{"compound": "Ti3Nb3C4Si2", "space_group": "P3m1", "method": "SevenNet-l3i5 (machine-learned potential)", "incompressibility [GPa]": 192}
{"compound": "KCdBi", "space_group": "No. 129", "method": "SevenNet-0 (machine-learned potential)", "incompressibility [GPa]": 13}
{"compound": "ZrTaSi4", "space_group": "No. 22", "method": "PET-OMat-S (machine-learned potential)", "incompressibility [GPa]": 150}
{"compound": "NbMo", "space_group": "No. 221", "method": "GGA-PBE", "incompressibility [GPa]": 217}
{"compound": "MgZnSSe", "space_group": "No. 156", "method": "GGA-PBEsol", "incompressibility [GPa]": 61}
{"compound": "ordered Ca0.5Ba0.5O2", "space_group": "No. 14", "method": "MACE-MPA-0+D3(BJ) (machine-learned potential)", "incompressibility [GPa]": 89}
{"compound": "CuAu-ordered GaAs0.5Sb0.5", "method": "LDA", "incompressibility [GPa]": 63}
{"compound": "C15 CaIr2", "space_group": "No. 227", "method": "PET-OMat-S (machine-learned potential)", "incompressibility [GPa]": 166}